With GGA-PBEsol, we obtain for the [-12-10] step (for a miscut toward (0001)) on the (10-11) surface of cobalt (No. 194) (monolayer-high step on the unreconstructed (10-12) vicinal surface, 5.5 Å wide terraces with closely spaced top two planes, PBEsol minimum-energy edge termination with 7-fold coordinated Co as its least coordinated atom) (remark: the same calculation in r2SCAN+rVV10 missed its lab check; depends on the convention for the terraces' area, here their perpendicular projection) a step energy per repeat unit along the edge of 255 meV and a ledge energy per unit length of 104.0 meV/Å.